r²SCAN gives tetragonal PuCo2B2 (I4/mmm) an energy of formation of -0.40 eV/atom.
r²SCAN predicts that the (001) surface of Y3Ni2Ga9 (Immm) has an adsorption energy of whole H2 in r2SCAN of -0.21 eV.
r²SCAN predicts that the (001) surface of Y2Ge5 (Pmmn) (remark: on the Y side of (001), next to Y) has a barrier to splitting gaseous H2 in r2SCAN of 0.35 eV, a barrier to splitting adsorbed H2 in r2SCAN of 0.48 eV, a transition-state energy for splitting H2 in r2SCAN of 0.35 eV and an energy of H2's fragments side by side in r2SCAN of -0.96 eV.
the study of doping limits (r²SCAN, against HSE06's band edges) predicts that tetragonal CuPN2 (I-42d) has a n-type doping limit below the conduction-band bottom of 2.32 eV and a p-type doping limit above the valence-band top of -1.36 eV.